HSE06 ΔSCF on r²SCAN+rVV10 geometries gives a C atom (in C6H18N3Zr; bonded to 3 H and N; one of 6 alike) of the adsorbed product of the step Zr(NMe2)4 → Zr(NMe2)3* + NMe2* on bare (-111) surface of monoclinic HfO₂ (coverage 0.76 per nm²) (remark: not checked against measurements; the product may have lower forms) a ΔBE C 1s vs. isolated Zr(NMe2)4 molecule (C bonded to 3 H and N, 8-atom average) of -0.11 eV.

r²SCAN ΔSCF on r²SCAN+rVV10 geometries predicts that a C atom (in C6H20GeHfN3O3; bonded to 3 H and N; one of 6 alike) of the adsorbed product of the step Ge-O-H* + Hf(NMe2)4 → Ge-O-Hf(NMe2)3* + HNMe2 (earlier: GeCl4 binds at O-H and loses Cl as HCl, then H2O replaces the grafted group's Cl with OH, releasing HCl (three times)) on α-cristobalite SiO2(101) with 4.9 single silanols per nm² (coverage 0.61 per nm²) (remark: not checked against measurements; the product may have lower forms) has a carbon 1s core-electron binding-energy shift relative to C bonded to 3 H and N in gaseous Hf(NMe2)4, averaged over 8 such atoms of -0.32 eV, an initial-state term of the C 1s BE shift, ref. C bonded to 3 H and N in gaseous Hf(NMe2)4 (average of 8 such atoms) of 0.24 eV and a final-state (screening) contribution to the C 1s core-level shift relative to C bonded to 3 H and N in gaseous Hf(NMe2)4, a mean over 8 such atoms of -0.56 eV.

PBEsol ΔSCF on r²SCAN+rVV10 geometries gives a C atom (in C2H3O2; bonded to 2 O and C) of the adsorbed product of the step OH* + AcOH → OAc* + H2O on hydroxylated (0001) surface of wurtzite ZnO with 5.6 bridging OH groups per nm² (coverage 0.92 per nm²) (remark: not checked against measurements; the slab has an unscreened polarization field; the product may have lower forms; less sure, as electrons probably drifted into a level that the hole pulls down) a C 1s core-level shift (CLS) from the line of C with bonds to 2 O and to C in gas-phase AcOH of -3.49 eV.

PBEsol ΔSCF on r²SCAN+rVV10 geometries predicts that a C atom (in C12H33HfN4; bonded to 3 H and N; one of 4 alike) of reacted Hf(NEtMe)4 (turned into C12H33HfN4 (with H from the slab, on O)) on amorphous Al2O3 with 7.2 OH per nm² (coverage 0.45 per nm²) (remark: not checked against measurements; one small patch, and a learned potential made the glass; the surface is metastable, as it has a lower form; other products may be lower) has a core-level C 1s binding-energy shift relative to C bonded to 3 H and N in gaseous Hf(NEtMe)4, a mean over 4 such atoms of -0.21 eV.

PBEsol ΔSCF on r²SCAN+rVV10 geometries gives a C atom (bonded to N and 3 C) of intact adsorbed tBuNH2 on p(2×2)-O/Ir(111) (0.25 ML, fcc hollow) (coverage 0.98 per nm²) (remark: not checked against measurements) a core-level C 1s binding-energy shift (relative to C bonded to N and 3 C in gaseous tBuNH2, after adding the adsorbate-free surface's work function) of 0.03 eV.

HSE06 ΔSCF on r²SCAN+rVV10 geometries predicts that a C atom (bonded to 3 H and N; 2.6 Å above the adsorbate-free surface's top heavy atom; one of 5 alike) of intact adsorbed HfCp(NMe2)3 on clean (010) surface of β-Ga₂O₃ (coverage 0.73 per nm²) (remark: not checked against measurements; the surface is metastable, as it has a lower form; partly dissociated, with a bond stretched by over 18%; a bond of the surface opens) has a ΔEB(C 1s) relative to C bound to one N and 3 H in gaseous (C5H5)Hf[N(CH3)2]3 of 0.64 eV.

HSE06 ΔSCF on r²SCAN+rVV10 geometries predicts that a C atom (in C4H10AlO; bonded to 3 H and C; one of 2 alike) of the adsorbed product of the step O-H* + AlMe2(OiPr) → O-AlMe(OiPr)* + CH4 on Ge(100)-(2×1) with every dimer capped by one OH and one H, the OH groups aligned on one side of the row (coverage 0.78 per nm²) (remark: not checked against measurements; the product may have lower forms) has a C 1s XPS chemical shift vs. C bonded to 3 H and one C in gaseous Me2Al(OiPr) of -1.13 eV.

RPBE ΔSCF on r²SCAN+rVV10 geometries gives a C atom (in C14H17Ru; bonded to 2 H and C, and to 2 Ru of the surface) of the adsorbed product of the step Ru(EtCp)2 → C14H17Ru* + H* (Ru(EtCp)2 dissociates at a C-H bond of an ethyl's CH3) on uncovered (0001) face of ruthenium (coverage 0.99 per nm²) (remark: not checked against measurements; the product may have lower forms) a core-level C 1s binding-energy shift (relative to C bonded to H, 2 C and Ru in gaseous Ru(EtCp)2, the lower in binding energy of 2 such, after adding the adsorbate-free surface's work function) of -0.54 eV.